First-principles data

With Boltzmann equation in r²SCAN, we obtain for SrMn$_{2}$P$_{2}$ in I4/mmm an off-diagonal fraction κ$_{OD}$/κ$_{L}$ at 300 K (BTE, r2SCAN) of 1.84 % and a mean relative phonon linewidth at 300 K (BTE, r2SCAN) of 1.23 %. In the lab, CdS (P63mc) shows a thermal conductivity of 0.16 W/(cm K) (wurtzite, 298 K). Calculations on wurtzite CdS in P6$_{3}$mc with Boltzmann equation in r²SCAN+rVV10 yield an off-diagonal fraction κ$_{OD}$/κ$_{L}$ at 300 K (BTE, r2SCAN) of 0.43 %, a r2SCAN Boltzmann-transport lattice thermal conductivity anisotropy (highest/lowest direction) at 300 K of 1.08, a lattice thermal conductivity along the least conductive direction at 300 K (BTE, r2SCAN) of 10.03 W m⁻¹ K⁻¹, a mean relative phonon linewidth at 300 K (BTE, r2SCAN) of 0.89 % and an isotropic average of the lattice thermal conductivity tensor at 300 K (Boltzmann transport, r2SCAN meta-GGA) of 10.29 W m⁻¹ K⁻¹. Calculations on ZnAs2 in I4122 with Boltzmann equation in r²SCAN+rVV10 yield an off-diagonal fraction κ$_{OD}$/κ$_{L}$ at 300 K (BTE, r2SCAN) of 2.52 %, a κ$_{lat}$ anisotropy (most conductive over least conductive direction) at T = 300 K in r2SCAN with a dispersion correction of 1.65, a minimum over directions of the lattice thermal conductivity (LTC) at 300 K using r²SCAN with a dispersion correction of 4.10 W m⁻¹ K⁻¹, a mean phonon Γ/ω (r2SCAN+vdW, 300 K) of 1.8 % and an isotropic average of the lattice thermal conductivity tensor at 300 K (Boltzmann transport, r2SCAN meta-GGA) of 4.99 W m⁻¹ K⁻¹. Calculations on chalcopyrite AgAlS$_{2}$ with Boltzmann equation in r²SCAN yield an off-diagonal fraction κ$_{OD}$/κ$_{L}$ at 300 K (BTE, r2SCAN) of 15.36 %, a r2SCAN Boltzmann-transport lattice thermal conductivity anisotropy (highest/lowest direction) at 300 K of 1.06, a lattice thermal conductivity along the least conductive direction at 300 K (BTE, r2SCAN) of 1.08 W m⁻¹ K⁻¹, a mean relative phonon linewidth at 300 K (BTE, r2SCAN) of 4.23 % and an isotropic average of the lattice thermal conductivity at 300 K at the r2SCAN level of 1.1 W m⁻¹ K⁻¹. With Boltzmann equation in r²SCAN, we obtain for Ca$_{4}$Ti$_{3}$SnSi$_{4}$O$_{20}$ in P$\bar{1}$ an off-diagonal fraction κ$_{OD}$/κ$_{L}$ at 300 K (BTE, r2SCAN) of 36.00 %, a r2SCAN anisotropy ratio (max/min) of the lattice thermal conductivity κ$_{L}$ at 300 K of 1.37, a smallest principal value of the lattice thermal conductivity tensor at 300 K calculated with the r²SCAN functional of 1.94 W m⁻¹ K⁻¹, a mean phonon Γ/ω (r2SCAN, 300 K) of 4.2 % and an isotropic average of the lattice thermal conductivity tensor at 300 K (Boltzmann transport, r2SCAN meta-GGA) of 2.35 W m⁻¹ K⁻¹. With Boltzmann equation in r²SCAN+rVV10, we obtain for Cd$_{2}$SnGeP$_{4}$ in I$\bar{4}$ an off-diagonal fraction κ$_{OD}$/κ$_{L}$ at 300 K (BTE, r2SCAN) of 0.41 %, a r2SCAN Boltzmann-transport lattice thermal conductivity anisotropy (highest/lowest direction) at 300 K of 1.11, a lattice thermal conductivity along the least conductive direction at 300 K (BTE, r2SCAN) of 12.33 W m⁻¹ K⁻¹, a mean relative phonon linewidth at 300 K (BTE, r2SCAN) of 0.57 %, an isotropic average of the lattice thermal conductivity tensor at 300 K (Boltzmann transport, r2SCAN meta-GGA) of 13.24 W m⁻¹ K⁻¹ and a r²SCAN+rVV10 κ$_{l}$,avg at T = 300 K and grain size d = 20 nm of 2.15 W m⁻¹ K⁻¹. With Boltzmann equation in r²SCAN, we obtain for Cd$_{2}$In$_{2}$O$_{5}$ in R3m an off-diagonal fraction κ$_{OD}$/κ$_{L}$ at 300 K (BTE, r2SCAN) of 4.00 %, a r2SCAN Boltzmann-transport lattice thermal conductivity anisotropy (highest/lowest direction) at 300 K of 1.52, a lattice thermal conductivity along the least conductive direction at 300 K (BTE, r2SCAN) of 4.20 W m⁻¹ K⁻¹, a mean phonon Γ/ω (r2SCAN, 300 K) of 3.2 % and an isotropic average of the lattice thermal conductivity at 300 K at the r2SCAN level of 5.66 W m⁻¹ K⁻¹. With Boltzmann equation in r²SCAN, we obtain for BiGaTeO$_{6}$ in P312 an off-diagonal fraction κ$_{OD}$/κ$_{L}$ at 300 K (BTE, r2SCAN) of 4.51 %, a r2SCAN Boltzmann-transport lattice thermal conductivity anisotropy (highest/lowest direction) at 300 K of 1.26, a lattice thermal conductivity along the least conductive direction at 300 K (BTE, r2SCAN) of 4.69 W m⁻¹ K⁻¹, a mean relative phonon linewidth at 300 K (BTE, r2SCAN) of 1.65 % and an isotropic average of the lattice thermal conductivity at 300 K at the r2SCAN level of 5.5 W m⁻¹ K⁻¹.